hexagonal ScTi3 (P63/mmc); PBEsol; density of states within about 0.2 eV of the Fermi level 0.995 states/eV per atom